r²SCAN predicts that Zn12Cu5Ca2 in R-3m, #166 has a width of hyperbolic range of 0.00 eV and a mean interband ε2 from 800 to 2500 nm of 71. r²SCAN predicts that Ba7Cl2F12 in P-6 has an electron mass (in the ab plane) of 0.82 m_e and an electron mass (along c) of 0.49 m_e. HSE gives LiTl2ScCl6 in Fm-3m a calculated band gap of 5.09 eV. r²SCAN gives PtSe2 in Cmcm, #63 an elastic constant (C11) of 200 GPa, an elastic constant (C12) of 64.3 GPa, an elastic constant (C13) of 30.5 GPa, an elastic constant (C22) of 83.7 GPa, an elastic constant (C23) of 25.4 GPa and an elastic constant (C33) of 210 GPa. r²SCAN gives GaCuTi in P6_3/mmc, #194 an absorption of a small sphere in water (400 to 700 nm) of 16 μm²/μm³ and an absorption of a small sphere in water (700 to 1350 nm) of 4.9 μm²/μm³. r2SCAN+rVV10 predicts that C14H32Cl8Fe2N4O6 in P-1, #2 has a hole mass (along b) of 20 m_e. r2SCAN+U gives RbMn3C4O12 in R32, #155 a volume of 11.5 Å³/atom. r2SCAN+rVV10 shifted to the HSE06 gap predicts that PdRb2Br2Cl2 in Pmm2, #25 has an onset of direct absorption at 1 per μm of 3.78 eV, a calculated onset above band gap of 0.92 eV, an onset of direct absorption at 10 per μm of 4.05 eV, a direct absorption at 589 nm of 0.00 per μm and an efficiency of an ideal solar cell 0.5 μm thick by direct absorption of 1.0 %. HSE gives In2Bi3 in P1 a calculated band gap of 0.00 eV. r²SCAN predicts that CuSi3P4 in Fmm2, #42 has a wavelength (dip in reflectance) of 690 nm and a reflectance (dip in reflectance) of 26 %. r²SCAN predicts that Sc2Rh5SnGe2 in P4/mbm has an interband ε2 (3 eV) of 16 and an interband ε2 (5 eV) of 8.2. r2SCAN+rVV10 gives DyPr2K3S6 in C2/m, #12 a mean Bader charge (K) of 0.81 e, a mean Bader charge (Pr) of 1.97 e, a mean Bader charge (Dy) of 1.97 e and a mean Bader charge (S) of -1.39 e.